Calculated properties

crystal  system  functional  remark  result
Ag substitutional for Cu at the θ-CuAl2 (211) twin boundary  solute on the Cu site 2.8 Å away from the interface plane, boundary area of 0.74 nm² per solute atom  r2SCAN  not checked against measurements  segregation energy E_seg (zero: solute substituting in bulk CuAl2, negative: bound) 0.06 eV
Si substituting for Al at the coincidence interface of Al-terminated θ-CuAl2(001) with Ti(0001)  one solute per 1.08 nm² of interface, lattice-matched at 3:15 surface cells with a 15° twist, mismatch strain of 0.1% and -3.6% taken up by Ti  PBEsol  not checked against measurements; an idealized interface, with no sites tried inside the Ti; the partner has distorted; may depend strongly on the coverage; the interface was relaxed in a higher electronic state; the solute relaxes over 1 Å off that site  impurity segregation energy at the most favourable site with respect to a substitutional lattice site in bulk CuAl2 (negative = exothermic) -0.63 eV
metastable Al-terminated θ-CuAl2(001)/N-terminated WC-type TaN(0001) coincidence interface with P substituting for Cu  Cu replaced by a solute atom 2.7 Å from the interface, coverage one solute per 1.08 nm², 3 and 15 surface cells matched, relative rotation 15°, TaN strained 0.1% and -3.7%  r2SCAN  not checked against measurements; an idealized interface, with no sites tried inside the TaN; the clean interface may be only metastable; a lower structure may exist  segregation energy E_seg (zero: solute substituting in bulk CuAl2, negative: bound) -1.10 eV